r2SCAN gives YTaB4 [P6/mmm, no. 191] an E_form of -0.79 eV/atom.